Computed values

At the r²SCAN level, TlSbF4 [P2_1/c] shows a formation energy of -2.34 eV per atom.
At the HSE level, C12H16Br2CuN4O4 [P21/c] shows a maximum absolute local magnetic moment on Cu (atomic-sphere integration) of 0.76 Bohr magnetons.
At the r2SCAN+rVV10 level, magnesium telluride (MgTe) [P4/nmm] shows a Te 5s electron count per atom (filled states) of 1.9, an occupied Te 5s band centre relative to the VBM of -10.32 eV, a Te 5p electron count per atom (filled states) of 5.2 and an occupied Te 5p band centre relative to the VBM of -1.81 eV.
At the r²SCAN level, Ba2Ir2Zn3Ga [Cm] shows a mean Bader basin volume V_Bader of Ba of 28.1 Å3, a mean Bader basin volume V_Bader of Ir of 26.3 Å3, a mean Bader basin volume V_Bader of Zn of 18.5 Å3 and a mean Bader basin volume V_Bader of Ga of 19.7 Å3.
At the r²SCAN level, Ni9NbGe2 [P4/mmm] shows a Ge 4p electron count per atom (filled states) of 3.1 and an occupied Ge 4p band center relative to the Fermi level of -5.13 eV.
According to r²SCAN, TaIrZnO6 [P4_2nm] has an average electron effective mass of 4.10 mₑ.
At the r²SCAN level, BiAu5Ag6 [Cmmm] shows a Bi 6p electron count per atom (filled states) of 3.6 and an occupied Bi 6p band center relative to the Fermi level of -3.70 eV.
According to r²SCAN, Ti3Zn [Pm-3n] (remark: metallic, and in good metals electrons carry most of the heat) has a κe (Wiedemann–Franz, 300 K) of 13 W/mK, a ratio of bulk modulus to shear modulus of 1.69, a longitudinal elastic wave velocity (vl) of 6.15 km/s, a sound velocity vT (shear mode) of 3.53 km/s, a mean acoustic wave velocity of 3.92 km/s, a Debye temperature TD of 464 K and a minimum lattice thermal conductivity κ_min of 1.2 W/mK.
According to r²SCAN, Ga4RhNiY2 [Amm2] has an electronic DOS at the Fermi energy of 0.51 per eV per atom.
According to r²SCAN, PtPd4MnP [P4/mmm] has an average Mn Bader charge of 1.03 e, an average Pd Bader charge of -0.11 e, an average Pt Bader charge of -0.68 e and an average P Bader charge of 0.09 e.
At the r²SCAN level, Ga2ZnTi9 [P4/mmm] shows a shear modulus of elasticity of 63.7 GPa, a Young's modulus of 161 GPa, a Poisson ratio (ν) of 0.26, a ρ_calc of 5.44 g/cm3, a bulk modulus under hydrostatic loading of 112 GPa and an AU of 0.68.
According to r2SCAN+rVV10, ZnSr2Se3 [Pnma] has an energy above the ground-state hull of 39 meV/atom, a cohesive energy of 4.11 eV per atom and a ρ_calc of 5.02 g/cm3.
According to r2SCAN+U, bismuth nickelate (BiNiO3) [R-3] has a worst-axis resistivity scaling figure of merit ρ0 × λ of 94.9 ×10⁻¹⁶ Ω m² and a spin polarization P of the electric current of 79 %.
According to r2SCAN+rVV10, SmPrCl3 [C2/m] has an electron DOS effective mass of 4.4 mₑ, an electron effective density of states (Nc) at room temperature of 2.3e+20 per cm³, a ΔE to next CB of 0.10 eV, a valence-band hole effective mass of 2.4 mₑ, a m*_DOS,h of 3.8 mₑ and an effective density of states in the valence band at room temperature of 1.9e+20 per cm³.
At the r2SCAN+rVV10 level, InCaRbTe3 [Cmcm] shows a Rb 4p electron count per atom (filled states) of 6.0, an occupied Rb 4p band centre relative to the VBM of -11.11 eV, an In 5s electron count per atom (filled states) of 1.1, an occupied In 5s band centre relative to the VBM of -5.95 eV, an In 5p electron count per atom (filled states) of 1.9 and a Te 5s electron count per atom (filled states) of 1.8.
At the r²SCAN level, Au2Rh2Ba5 [Cmce] shows a minimum Rh–Rh interatomic distance of 2.72 angstrom, a shortest Ba–Rh distance of 3.19 angstrom and a shortest Ba–Au distance of 3.38 angstrom.
At the r2SCAN shifted to the HSE06 gap level, gold trifluoride (AuF3) [R-3c] shows a theoretical absorption onset relative to the band gap of 0.73 eV, an E_onset (direct absorption, α = 10/μm) of 2.28 eV, an optical absorption coefficient for vertical transitions at a wavelength of 589 nm of 0.00 per μm and a photovoltaic efficiency limit of a 0.5 μm film from direct optical transitions of 10.4 %.
According to r²SCAN, Zn2Rh2Sr [I4/mmm] has an average Sr Bader charge of 1.39 e, an average Rh Bader charge of -0.87 e and an average Zn Bader charge of 0.18 e.
At the r²SCAN level, SnNi5Ge [P4/mmm] shows a worst-axis resistivity scaling figure of merit ρ0 × λ of 30.7 ×10⁻¹⁶ Ω m².
According to r²SCAN, AgMgDy [P-62m] has a bulk modulus B0 of 63 GPa.
At the r²SCAN level, ZrZn2Ge2 [Cmcm] shows a shortest Zn–Ge distance of 2.63 angstrom, a minimum Ge–Ge interatomic distance of 2.69 angstrom and a shortest Zr–Ge distance of 2.80 angstrom.
According to r²SCAN, AlRuFeNb [F-43m] has an average Nb Bader charge of 1.20 e, an average Fe Bader charge of -0.85 e, an average Ru Bader charge of -2.10 e and an average Al Bader charge of 1.75 e.
According to r²SCAN, Zn2PdCaGe [Imm2] has a bulk modulus B0 of 78 GPa.
According to r2SCAN+rVV10, YPb2LiSe4 [P2/m] has an electron DOS effective mass of 0.92 mₑ, an electron effective density of states (Nc) at room temperature of 2.2e+19 per cm³, a ΔE to next CB of 0.19 eV, a valence-band hole effective mass of 0.32 mₑ, a m*_DOS,h of 0.30 mₑ and an effective density of states in the valence band at room temperature of 4.1e+18 per cm³.
According to r²SCAN, Ga3PdSr2Ge4 [P-4m2] has an energy width ΔE of the hyperbolic window of 0.10 eV and a mean imaginary dielectric constant ε₂ due to interband transitions at wavelengths of 800 to 2500 nm of 37.
At the r2SCAN+SOC level, KAsIF3 [P-1] shows a SOC-induced valence-band spin splitting of 0.00 meV, a valence-band spin-splitting coefficient α of 0.00 eV Å, a spin-orbit-induced spin splitting in the conduction band of 0.00 meV and a SOC-induced spin-splitting parameter α (conduction band) of 0.00 eV Å.
At the r²SCAN level, MoAs4 [C2/c] shows a formation energy of -0.09 eV per atom.
At the r²SCAN level, Ti2PaNa3S6 [C2/m] shows an occupied S 3p band centre relative to the VBM of -3.84 eV.
At the HSE level, NdBaNaGe3O9 [P2_12_12_1] (remark: 4f levels left out) shows a theoretical energy band gap of 5.41 eV.
According to r2SCAN+rVV10, phenanthrene (C14H10) has a linear pressure coefficient of Eg of -139 meV/GPa, a theoretical bandgap volume deformation potential αV of 1.50 eV, a theoretical volume deformation potential of the minimum direct band gap of 1.50 eV and a bulk modulus under hydrostatic loading of 10.8 GPa.
At the r²SCAN level, Ba4YCu3O9 [Pm-3n] shows a shear modulus of elasticity of 57.3 GPa, a Young's modulus of 148 GPa, a Poisson ratio (ν) of 0.29, a ρ_calc of 6.15 g/cm3, a bulk modulus under hydrostatic loading of 117 GPa and an AU of 0.29.
According to r²SCAN, BaAgIn3 [I4mm] has a real permittivity ε′ at 633 nm of -5.5 and an imaginary dielectric function ε2(633 nm) of 14.